When scandium monosilicide [Cmcm] (off-stoichiometric, +0.2 at.% Si) is calculated with RPBE + transition-state theory with r2SCAN vibrations (remark: the same calculation in r2SCAN missed its lab check on diffusion in compounds; a lower path may exist), the local Arrhenius slope at 300 °C, as an activation energy, of the net-transport (not tracer) diffusivity of Sc in the a direction is 2.00 eV, the log10 of the mass-transport (non-tracer) diffusion coefficient of Sc along the a axis in cm²/s at 100 °C is -32.5, the log10 of the mass-transport (non-tracer) diffusion coefficient of Sc along the a axis in cm²/s at 300 °C is -23.0 and the log10 of the mass-transport (non-tracer) diffusion coefficient of Sc along the a axis in cm²/s at 400 °C is -20.4.